DFT results

Formula  Space group  Theory  Remark  ΔHf [eV atom⁻¹]
CdAl4Sb4Te  R3m  DFT-LDA  -  -0.22
LaIrSiN  P4/nmm  DFT-LDA  -  -1.41
ordered Mg0.25Hg0.75O  I4/mmm  DFT (PBEsol)  -  -0.80
In2AsSb  R3m  hybrid DFT (HSE06)  -  -0.27
FeBe3  P4/mmm  MACE-MPA-0 (machine-learned potential)  not the ground state  -0.22
Co6Zn3Si2Ge  Cmmm  DFT (r2SCAN)  -  -0.16
MoAs2 (molybdenum diarsenide)  Pa-3  MS0  doubtful: it includes the strain energy of another functional's geometry  0.32
FeSn2 (iron distannide)  Fmmm  vdW-DF-cx  doubtful: it includes the strain energy of another functional's geometry  -0.11
Ti5In  P4/mmm  N12  -  -0.06
TaPt2  I4/mmm  WC  -  -0.76
WGa2  R-3m  DFT (PBEsol)  -  0.53
Sc2CS  P63/mmc  DFT-LDA  -  -1.47
TiIrGeSi  Cmmm  hybrid DFT (HSE06)  doubtful: it relaxed to a cell whose proportions differ from the given one's by over 8%  -0.41
MgGaAlO4  R3m  MACE-MPA-0 (machine-learned potential)  -  -2.61
Ti2HfMo2  R-3m  DFT (r2SCAN)  -  -0.10
ordered Mg0.4Zn0.6Se0.8Te0.2  R3m  SevenNet-0 (machine-learned potential)  -  -0.83